{"compound": "glassy InGaZnO4", "system": "Zn atom (neighbours O at 1.99, 1.99, 1.99 and 2.00 Å; nearest metal Zn at 2.81 Å; 4.59 Å from the defect) at an O vacancy (charge +1; the missing O was bonded to 1 In, 1 Ga and 2 Zn; nearest metals Ga at 1.9 Å, Zn at 2.3 Å, In at 2.4 Å, Zn at 2.4 Å and In at 3.6 Å)", "method": "HSE06 on r2SCAN geometries", "remark": "not checked against measurements; a learned potential made the glass; it may ionize in a larger cell; the isotropic part lacks core polarization; this form is never the stable one in HSE06", "⁶⁷Zn isotropic hf coupling [MHz]": 18.8, "smallest-magnitude principal value of the ⁶⁷Zn hyperfine tensor [MHz]": 18.0, "intermediate-magnitude principal value of the ⁶⁷Zn hyperfine tensor [MHz]": 18.1, "⁶⁷Zn hyperfine coupling Azz (largest-magnitude principal value) [MHz]": 20.1}
{"compound": "a-InGaZnO (In:Ga:Zn = 1:3:6)", "system": "Zn atom (neighbours O at 1.93, 1.95, 2.03, 2.27 and 2.37 Å; nearest metal Zn at 2.99 Å; 3.49 Å from the defect) at an O vacancy (charge +1; the missing O was bonded to 1 In, 1 Ga and 2 Zn; nearest metals Ga at 1.8 Å, In at 2.0 Å, Zn at 2.1 Å, Zn at 2.1 Å and Zn at 3.5 Å)", "method": "HSE06 on r2SCAN geometries", "remark": "not checked against measurements; a learned potential made the glass; the isotropic part lacks core polarization; this form is never the stable one in HSE06", "⁶⁷Zn isotropic hf coupling [MHz]": 14.2, "smallest-magnitude principal value of the ⁶⁷Zn hyperfine tensor [MHz]": 13.5, "intermediate-magnitude principal value of the ⁶⁷Zn hyperfine tensor [MHz]": 13.6, "⁶⁷Zn hyperfine coupling Azz (largest-magnitude principal value) [MHz]": 15.5}
{"compound": "amorphous Ga-Zn oxide (Ga:Zn = 1:1)", "system": "Zn atom (neighbours O at 1.96, 1.97, 1.99 and 2.01 Å; nearest metal Zn at 2.86 Å; 5.09 Å from the defect) at an O vacancy (charge +1; the missing O was bonded to 1 Ga and 3 Zn; nearest metals Ga at 1.9 Å, Zn at 2.5 Å, Zn at 2.6 Å, Zn at 2.7 Å and Ga at 3.6 Å)", "method": "HSE06 on r2SCAN geometries", "remark": "not checked against measurements; a learned potential made the glass; the isotropic part lacks core polarization; this form is never the stable one in HSE06", "⁶⁷Zn isotropic hf coupling [MHz]": 7.6, "smallest-magnitude principal value of the ⁶⁷Zn hyperfine tensor [MHz]": 7.1, "intermediate-magnitude principal value of the ⁶⁷Zn hyperfine tensor [MHz]": 7.2, "⁶⁷Zn hyperfine coupling Azz (largest-magnitude principal value) [MHz]": 8.5}
{"compound": "amorphous oxide of Ga and Zn in the atomic ratio 1:5", "system": "Zn atom (neighbours O at 1.95, 1.98 and 2.04 Å; H at 1.69 Å; nearest metal Zn at 2.74 Å; 1.69 Å from the defect) at interstitial H (charge 0; as H on metal; nearest metals Zn at 1.7 Å, Zn at 1.7 Å, Ga at 2.9 Å, Zn at 3.0 Å and Zn at 3.1 Å)", "method": "LAK on r2SCAN geometries", "remark": "a learned potential made the glass; the structure isn't a minimum in HSE06; the isotropic part lacks core polarization; this form is never the stable one in HSE06", "⁶⁷Zn isotropic hf coupling [MHz]": 5.7, "smallest-magnitude principal value of the ⁶⁷Zn hyperfine tensor [MHz]": 0.5, "intermediate-magnitude principal value of the ⁶⁷Zn hyperfine tensor [MHz]": -2.4, "⁶⁷Zn hyperfine coupling Azz (largest-magnitude principal value) [MHz]": 19.0}
{"compound": "amorphous oxide of In and Zn in the atomic ratio 1:3", "system": "Zn atom (neighbours O at 2.08, 2.09, 2.12, 2.12 and 2.18 Å; H at 1.89 Å; nearest metal Zn at 2.82 Å; 1.89 Å from the defect) at interstitial H (charge 0; as H on metal; nearest metals Zn at 1.9 Å, Zn at 2.2 Å, Zn at 2.7 Å, Zn at 2.7 Å and Zn at 2.9 Å)", "method": "r2SCAN", "remark": "a learned potential made the glass; the isotropic part lacks core polarization; this form is never the stable one in HSE06", "⁶⁷Zn isotropic hf coupling [MHz]": -26.9, "smallest-magnitude principal value of the ⁶⁷Zn hyperfine tensor [MHz]": -16.1, "intermediate-magnitude principal value of the ⁶⁷Zn hyperfine tensor [MHz]": -31.3, "⁶⁷Zn hyperfine coupling Azz (largest-magnitude principal value) [MHz]": -33.2}
{"compound": "amorphous oxide of Ga and Zn in the atomic ratio 1:2", "system": "Zn atom (neighbours O at 1.94, 1.99, 2.02 and 2.07 Å; nearest metal Ga at 3.00 Å; 3.81 Å from the defect) at interstitial H (charge 0; as H on metal; nearest metals Zn at 1.7 Å, Zn at 1.9 Å, Ga at 2.9 Å, Zn at 3.6 Å and Ga at 3.7 Å)", "method": "r2SCAN", "remark": "a learned potential made the glass; the structure isn't a minimum in HSE06; the isotropic part lacks core polarization; this form is never the stable one in HSE06", "⁶⁷Zn isotropic hf coupling [MHz]": -5.9, "smallest-magnitude principal value of the ⁶⁷Zn hyperfine tensor [MHz]": -4.9, "intermediate-magnitude principal value of the ⁶⁷Zn hyperfine tensor [MHz]": -6.0, "⁶⁷Zn hyperfine coupling Azz (largest-magnitude principal value) [MHz]": -6.9}
{"compound": "a-InGaZnO (In:Ga:Zn = 1:1:2)", "system": "Zn atom (neighbours O at 2.00, 2.06, 2.06, 2.12, 2.17 and 2.32 Å; nearest metal Zn at 2.95 Å; 3.95 Å from the defect) at interstitial H (charge 0; as H on metal; nearest metals Zn at 1.7 Å, In at 2.2 Å, Zn at 2.4 Å, Zn at 2.6 Å and Zn at 3.2 Å)", "method": "LAK on r2SCAN geometries", "remark": "a learned potential made the glass; the structure isn't a minimum in HSE06; the isotropic part lacks core polarization; this form is never the stable one in HSE06", "⁶⁷Zn isotropic hf coupling [MHz]": -0.9, "smallest-magnitude principal value of the ⁶⁷Zn hyperfine tensor [MHz]": 1.9, "intermediate-magnitude principal value of the ⁶⁷Zn hyperfine tensor [MHz]": -2.1, "⁶⁷Zn hyperfine coupling Azz (largest-magnitude principal value) [MHz]": -2.6}
{"compound": "amorphous oxide of Ga and Zn in the atomic ratio 2:1", "system": "Zn atom (neighbours O at 1.89, 1.94 and 1.98 Å; nearest metal Ga at 2.80 Å; 1.93 Å from the defect) at an O vacancy (charge +1; the missing O was bonded to 2 Ga and 1 Zn; nearest metals Zn at 1.9 Å, Ga at 2.1 Å, Ga at 2.3 Å, Ga at 3.5 Å and Zn at 3.8 Å)", "method": "r2SCAN", "remark": "not checked against measurements; a learned potential made the glass; the isotropic part lacks core polarization; this form is never the stable one in HSE06", "⁶⁷Zn isotropic hf coupling [MHz]": 122, "smallest-magnitude principal value of the ⁶⁷Zn hyperfine tensor [MHz]": 110, "intermediate-magnitude principal value of the ⁶⁷Zn hyperfine tensor [MHz]": 116, "⁶⁷Zn hyperfine coupling Azz (largest-magnitude principal value) [MHz]": 141}
{"compound": "a-InGaZnO (In:Ga:Zn = 1:1:4)", "system": "Zn atom (neighbours O at 1.94, 1.98 and 2.00 Å; nearest metal Ga at 2.80 Å; 1.84 Å from the defect) at an O vacancy (charge +1; the missing O was bonded to 1 Ga and 2 Zn; nearest metals Zn at 1.8 Å, Ga at 1.9 Å, Zn at 2.3 Å, Zn at 3.5 Å and Zn at 3.6 Å)", "method": "LAK on r2SCAN geometries", "remark": "not checked against measurements; a learned potential made the glass; the isotropic part lacks core polarization; this form is never the stable one in HSE06", "⁶⁷Zn isotropic hf coupling [MHz]": 168, "smallest-magnitude principal value of the ⁶⁷Zn hyperfine tensor [MHz]": 159, "intermediate-magnitude principal value of the ⁶⁷Zn hyperfine tensor [MHz]": 159, "⁶⁷Zn hyperfine coupling Azz (largest-magnitude principal value) [MHz]": 186}